DFT results

1. ordered BiBr0.5Cl3.5 (space group Imm2, no. 44): r2SCAN+rVV10 magnetic moment 0.0 μ_B/atom
2. ZrRb2As2 (space group P-3m1, no. 164): r2SCAN+rVV10 magnetic moment 0.0 μ_B/atom
3. ZnZr7P8 (space group Fm-3m, no. 225): r2SCAN spectral bandwidth of optical hyperbolicity 0.00 eV, CIELAB chroma 8, L* 73, color coordinate a* 3, b* value 7, minimum plasma energy over polarizations 4.66 eV
4. CuNa2RbCl4 (space group Cmcm, no. 63): r2SCAN mean atomic volume 24 Å^3/atom